Simulation summary

Formula & System & Theory & Remark & q$_{IAO}$(N) in the ground state [e] \\
\hline
SiO$_{2}$/Si$_{3}$N$_{4}$ (model 2) & N atom (bonded to 3 Si at 1.62 to 1.75 Å; 1.6 Å from the defect's centre; 6.2 Å into the amorphous Si3N4 from the interface) at a Si dangling bond (backed by three N) (charge +1; 6.4 Å into the amorphous Si3N4 from the interface) in a stack & HSE06 & one small model of the interface & -1.11 \\